Calculated properties

NbCoGe (P63mc)
functional: DFT-HSE06
cell volume per atom: 14.2 Å^3/atom